Calculations on a shorted parallel-plate capacitor made of (0001)-oriented WZ Al0.67Sc0.33N and (111)-oriented, titanium-terminated TiN electrodes (8 cation planes thick, ordered alloy with zigzag chains of the rarer cation, rock-salt TiN strained to fit the film, abrupt single-domain model, with Al in place of all the outermost cations at its top interface, polarized away from the top interface, at the interface that the polarization points away from) with r²SCAN+rVV10 (remark: not checked against measurements; the electrode is strained by up to 5.6%) yield an areal density of N(film)–Ti(electrode) contacts of 25.3 per nm², a minimum N(film)–Ti(electrode) interatomic distance d_min of 2.18 angstrom, a mean interfacial bond length between film N and electrode Ti of 2.33 angstrom, an areal density of Al(film)–Ti(electrode) contacts of 21.7 per nm², a minimum Al(film)–Ti(electrode) interatomic distance d_min of 2.59 angstrom and a mean interfacial bond length between film Al and electrode Ti of 2.81 angstrom.